DFT results

r²SCAN+DMFT at 600 K, paramagnetic, with an assumed rate for phonons predicts that CuO₂Pt (Pmmm) (double counting: following, bands: r2scan, kelvin: 600) (remark: with mostly assumed scattering) has an electrical resistivity at 600 K from dynamical mean-field theory of 35 μΩ-cm and a Seebeck coefficient S at T = 600 K from dynamical mean-field theory of -10.7 uV/K. DFT-r2SCAN predicts that As₂In₂Sr (R-3m) has a magnetic moment per atom of 0.00 μ_B/atom. DFT-r2SCAN gives GdPd₃ (Pm-3m) an incompressibility of 135 GPa. r²SCAN, of the electrons alone, at long wavelengths gives InScTe₃ (Cmc2₁) a birefringence magnitude of 0.616 and an index of refraction (n) of 3.106. DFT-HSE06 gives BiP₅ (P2₁) (temperature: 300) a lattice thermal conductivity along the c axis at room temperature (BTE, HSE06) of 2.90 W/(m K) and a Δκ_L/κ_L from natural to isotopically pure composition (HSE06, 300 K) of 0 %. r²SCAN+rVV10 gives the (021) surface of Hf2CuSi4 (Cmcm) a workfunction of 4.69 eV. DFT-PBEsol predicts that Y3Co2Ge3 (Cmcm) has a ΔE_f of -0.79 eV per atom. Boltzmann equation in r²SCAN, with Ca's mass set to 87.6 gives Ca₂O₈Zr₃ (C2/m) (temperature: 300, mass of: Ca, mass: 87.6) a r2SCAN Boltzmann-transport lattice thermal conductivity κ_lat at room temperature, averaged over x, y and z, with the mass of one element artificially changed of 5.88 W/(m K), a phonon thermal conductivity κ_ph in the highest-κ direction at room temperature, from the Boltzmann equation with r2SCAN and a modified mass for one element of 6.80 W/(m K), a smallest principal component of the lattice thermal conductivity tensor at room temperature from the Boltzmann transport equation with r²SCAN and a modified mass for one element of 4.68 W/(m K), a κ_lat anisotropy ratio (max/min) at room temperature from the r2SCAN phonon BTE with mass substitution on a single element of 1.45, an isotopically pure average lattice thermal conductivity at room temperature (r2SCAN, BTE, one element's mass changed) of 5.94 W/(m K) and a r²SCAN BTE mode-averaged phonon linewidth normalized by frequency at room temperature with mass substitution on one element of 2.14 %. DFT-HSE06 gives BCu₂GaSe₄ (I-4) a ΔE_f of -0.43 eV per atom. DFT-r2SCAN predicts that AsNaTe₂Zr₂ (R-3m) has an incompressibility of 57 GPa. r²SCAN+rVV10, from the Fermi surface gives Bi₂Pd₃S₂ (C2/m) a ⟨ω_p⟩ of 3.58 eV. isotropic Eliashberg theory in r²SCAN predicts that HfOZr (P2₁/c) has a superconducting critical temperature T_c (isotropic Migdal–Eliashberg, r2SCAN) of 0.0 K. r²SCAN with independent particles and HSE06's gap gives AcGaO3 (Pm-3m) (gap: HSE06, wavelength: 365, thickness: 500) a difference in optical absorption threshold between polarizations of 0.00 eV, an abs. coeff. (365 nm) of 0.00 per μm, a maximum theoretical power conversion efficiency (PCE) of a solar absorber layer 500 nm thick of 0.0 %, an ε_∞ (IPA) of 4.15 and a V-number of 49.7. HSE06+D3 predicts that AuCdCuSiTe₄ (I-4) has a magnetic moment per atom of 0.00 μ_B/atom. HSE06 with spin-orbit coupling where it matters, at 300 K predicts that rock-salt PbTe (Fm-3m) (carriers: holes) has a hole density-of-states effective mass (HSE06) of 0.19 m_0. DFT-HSE06 gives Rb₂S₄Te (P2₁/c) a computed minimum direct energy gap of 2.57 eV, a bandgap calculated with spin–orbit coupling (SOC) of 2.54 eV, a crystallographic density D_x of 2.83 g/cm3 and an energy above the lowest-energy combination of other phases of 71 meV atom⁻¹. DFT-r2SCAN gives CaMg₅O₆ (C2/m) (temperature: 300) a lattice thermal conductivity along [001] at room temperature obtained by solving the BTE with r2SCAN force constants of 15.29 W/(m K). DFT-r2SCAN predicts that kappa-phase CoMo₄Zr₉ has a lowest intraband plasma frequency over all polarization directions of 1.90 eV, a maximum directional plasma frequency ω_p,max of 2.07 eV, an ω_p,a of 1.90 eV, an intraband plasma frequency for b-axis polarisation of 1.90 eV, a Drude plasma frequency for E ∥ c of 2.07 eV and a √⟨v_F²⟩ of 1.84 10⁵ m/s. AMSET without the carriers' screening of phonons (r²SCAN's bands fitted to HSE06's, with spin-orbit coupling) predicts that Br₆Cs₂Sn (Fm-3m) has a hole mobility at 900 K (AMSET) of 0.0 cm² V⁻¹ s⁻¹, a (S²σ)_max for hole doping (AMSET, T = 900 K) of 1.0 μW/(cm K²), a p-type Seebeck coefficient S (10¹⁹ cm⁻³, 900 K, AMSET) of 585 uV/K, a figure of merit zT at 900 K and optimal hole doping, using an assumed value of κ_l of 0.09, an AMSET-calculated p-type mobility at 900 K along the axis with the second-highest mobility of 0.0 cm² V⁻¹ s⁻¹ and an intrinsic hole–polar-phonon scattering rate at 900 K of 2047.9 per ps. DFT-r2SCAN predicts that Mg₅Y₃ (Cmmm) has an average volume per atom of 26.5 Å^3/atom. DFT-HSE06 predicts that O₈P₂SbY (I-4m2) has a computed bandgap energy of 5.22 eV. DFT-r2SCAN predicts that GaPdSc (Pnma) has a spread of the SC gap Δ(k) over the FS (r2SCAN, incl. any SOC correction) of 57 %, a clean-limit λ_L (r2SCAN, SOC-corrected where applicable) of 54 nm, an intrinsic coherence length ξ_0 (r²SCAN, SOC-corrected where applicable) of 312 nm, a λ_ep⟨(ħω)²⟩ in r²SCAN, including any correction for spin–orbit coupling of 110 meV², a r2SCAN logarithmically averaged phonon energy ħω_log, with the spin-orbit coupling correction if any of 8.2 meV and a depairing current density J_d of the defect-free crystal of 11 MA/cm². DFT-r2SCAN predicts that C₂NbU (R-3m) has a TD-DFT optical penetration depth δ_p at λ = 30.4 nm of 9.9 nm, a TD-DFT optical penetration depth δ_p at λ = 58.4 nm of 7.6 nm, a TDDFT reflectance at 30.4 nm of 2.5 % and a TDDFT reflectance at 58.4 nm of 15.8 %. Boltzmann equation in r²SCAN+U gives O₈SnV₃ (P1) (remark: without scattering by spins) a κ_L,max/κ_L,min at room temperature from the r²SCAN+U phonon BTE of 1.40, a lowest directional κ_L at room temperature (r2SCAN+U, phonon BTE) of 8.06 W/(m K) and an isotropically averaged lattice contribution to the thermal conductivity at room temperature (DFT+U, r2SCAN functional) of 10.2 W/(m K). r²SCAN+rVV10 gives Bi4GeTe7 (P-3m1) (remark: without LO-TO splitting) a highest Γ-point phonon frequency of 152 1/cm. DFT-r2SCAN predicts that 2H-CuAlO2 (P63/mmc) has a G of 89 GPa and a Young's modulus (Y) of 230 GPa. DFT-r2SCAN predicts that C₂NbZr (R-3m) (spin-orbit: if heavy) has a logarithmic average phonon frequency ω_log of 32.3 meV, a clean-limit λ_L (r2SCAN, SOC-corrected where applicable) of 44 nm, an intrinsic coherence length ξ_0 (r²SCAN, SOC-corrected where applicable) of 88 nm, a spread of the SC gap Δ(k) over the FS (r2SCAN, incl. any SOC correction) of 32 % and a λ_ep⟨(ħω)²⟩ in r²SCAN, including any correction for spin–orbit coupling of 1287 meV². DFT-r2SCAN predicts that the (010) surface of Na3WN3 (Cc) has an IP of 2.23 eV. DFT-r2SCAN gives AlSr₂Zn (R3m) a ΔE_f of -0.22 eV per atom. r²SCAN+rVV10 predicts that the (001) face of In₅Te₆ (C2/m) has a workfunction of 4.28 eV. r²SCAN+rVV10 predicts that GeIn₂Na₂Se₆ (Cc) has a magnetic moment per atom of 0.00 μ_B/atom. DFT-r2SCAN gives Ca2Ga2O5 (Pbca) an average volume per atom of 12.7 Å^3/atom.